| Compound | Method | Remark | Base-10 logarithm of the per-site reverse rate constant in s⁻¹ at 300 °C and unit coverages |
|---|---|---|---|
| elementary step MoF₆* + Al* → MoF₅* + AlF* on Mo(321) | harmonic transition-state theory on rev-vdW-DF2 | this method missed its lab check on barriers; only an estimate, as no saddle converged; a reactant or product has no intact minimum | -9.3 |